First-principles data

formula	symmetry	system	theory	DOS within ~0.4 eV of EF [states/eV per atom]	relative energy E_rel (reference: P312 ordering) [meV per atom]
V6PN2	P-31m	P-31m order with 33% unlike pairs	DFT (LDA)	0.782	-23.25